LAK with a full core hole on r²SCAN geometries gives an O atom (neighbours Ga at 1.87 Å (which has 4 O), Ga at 1.87 Å (4 O), Ga at 1.92 Å (4 O)) in amorphous In-Ga-Zn oxide (In:Ga:Zn = 2:3:1) (defect-free, quenched sample 8, 1 eV broadening, energy scale calibrated to ZnO's measured peak) (remark: such values missed their lab check; a learned potential made the glass) an O K-edge absorption threshold (taken at a cross-section of 0.25 Mb) of 533.11 eV, a center of gravity of the O K-edge absorption from 528 to 548 eV of 538.80 eV, a position of the 1st of 3 absorption peaks at the O K edge of 535.7 eV, an O K-edge absorption peak energy (2nd of 3 peaks) of 540.1 eV and an oxygen K-edge NEXAFS peak position (3rd peak out of 3) of 542.5 eV.
ωB97X-D3(BJ) gives the transition state for the gas-phase ligand-exchange reaction ZrF4 + SiH2I2 → ZrF3I + SiH2FI (on the S = 0 spin surface) a length of the breaking Zr–F bond of 2.19 Å, a MBO(Zr–F) for the breaking bond of 0.32, a length of the breaking Si–I bond of 2.75 Å, a MBO(Si–I) for the breaking bond of 0.60, a d(Zr–I) of the forming bond of 2.82 Å and a Mayer bond order of the forming Zr-I bond of 0.66.
rev-vdW-DF2 gives Ru(CH3C(CH)CHC(CH2)CH3) adsorbed on Ru(10-15) precovered with 13.3 O per nm² (supercell area of 1.35 nm²) (remark: the layer rearranges into a higher form than its reference, and a lower one may exist; the search may have missed a lower arrangement of the layer) a q_Bader(ads) of 1.36 e, a ΔWF on adsorption of -1.90 eV and a top harmonic vibrational frequency of the adsorbed species of 3121 cm^-1.
r²SCAN+rVV10 predicts that the band of the antisymmetric N-H stretch of hydrogen-bonded NH2 bonded to Si (one mode per cell) at the reacting site after the step N-H* + Si(nPr)(OMe)3 → N-Si(nPr)(OMe)2* + MeOH on β-phase Si3N4 (0001) surface with areal densities of 6.0 NH2/nm² and 6.0 NH/nm² (1.5 nm² surface cell) (remark: such values missed their lab check in r2SCAN+rVV10; the product may have lower forms; rough for a hydrogen-bonded group) has a fundamental frequency in the Morse oscillator model of 3424 cm^-1.
HSE06 on r²SCAN geometries predicts that an O atom (bonded to 3 Ga; 3.57 Å from the defect) at interstitial H (charge +1; as a hydroxyl; nearest metals Ga at 2.3 Å, Zn at 2.3 Å, Ga at 2.7 Å, Ga at 3.0 Å and Ga at 3.6 Å) in amorphous gallium zinc oxide with an atomic Ga:Zn ratio of 5:1 (remark: such values missed their lab check; a learned potential made the glass) has a ¹⁷O quadrupolar coupling constant C_Q of 5.90 MHz.
r²SCAN predicts that platinum at an interstitial site (Pt_{i}) in B20 RuSi (remark: this charge state isn't settled) has a shortest Pt–Si separation, defect charge 0 of 2.18 Å.
r²SCAN predicts that Sn at the coherent interface of Ir(111) with Ru(0001) (most stable site, one solute atom per 0.77 nm², matched at 1:1 surface cells, rotated by 0°, Ru strained by 0.5% and 0.5%) (remark: an idealized interface, with no sites tried inside the Ru) has a r_min(Sn–Ir) measured from the solute of 2.75 Å, a Bader charge of the tin solute of 1.17 e and an atomic volume of the Sn solute (Voronoi) of 15.0 Å³.
r²SCAN predicts that a substitutional carbon dopant adjacent to a substitutional nitrogen dopant (C_{Ge}–N_{Ge}) in diamond-cubic Ge (μ_tot(q = -2) = 1 μB, μ_tot(q = -3) = 0 μB) (remark: it has rearranged away from the named sites; one charge is never the lowest (negative U); other motions may carry the capture; depends on the cell's size; one charge would lose its carrier to a band; such barriers missed their lab check, and real ones can be far lower) has a Marcus barrier for valence-band hole capture by the -3 charge state of 0.78 eV.
ωB97M-V/SMD//B3LYP-D4 gives the Si(CH3)(OH)2-NHSiH3 + 2 HF reaction (aqueous, Si-N cleavage, SiCN cluster model) (3 additional explicit water molecules, 1 M preassociated etchant, associative pathway) (remark: this method missed its lab check; the change with temperature is unreliable; ωB97M-V's Si-N barriers are far below those from measured etch rates) an overall free-energy barrier ΔG‡ (80 °C, largest climb from the reactants or any earlier minimum) of 49.6 kJ/mol and a log10 of the reaction rate per bond in 1/s from the Eyring equation at 80 °C with the preassociated etchant complex at 1 M of 5.5.
GGA-PBEsol gives an adsorbed zinc cluster of 3 atoms on single-layer MoTe2 (putative global minimum, unreacted with the surface) (remark: the same calculation in r2SCAN+rVV10 missed its lab check) an energy gain per atom on clustering of isolated adatoms (positive if clustering is favorable) of 0.29 eV, a ΔE for detaching one adatom to infinite separation on the surface of 0.60 eV, a formation energy per atom with respect to bulk metal of 1.09 eV and a per-atom atomization energy of the supported cluster, to free atoms and the bare surface of 0.50 eV.
r²SCAN+rVV10 gives a shorted capacitor of polar (Pca21) Hf0.5Zr0.5O2 (001) between Mo(110) electrodes (8 cation planes thick, ordered alloy, bcc Mo strained to fit the film, abrupt single-domain model, polarization counted from cubic fluorite, with W in place of all the outermost cations and 1 O added for each outermost cation at its top interface, polarized toward the top interface) (remark: the same calculation in HSE06 missed its lab check) a φBn at the interface where P points from the film into the electrode of 1.57 eV.
PBEsol on r²SCAN+rVV10 geometries predicts that a shorted capacitor of polar (Pca21) ZrO2 (001) between Pd(111) electrodes (8 cation planes thick, fcc Pd strained to fit the film, abrupt single-domain model, polarization counted from cubic fluorite) (remark: the same calculation in r2SCAN+rVV10 missed its lab check; the electrode is strained by up to 5.9%; includes any change in the interface's bonding) has an electron barrier with polarization pointing away from the electrode minus that with it pointing toward the electrode of -0.65 eV.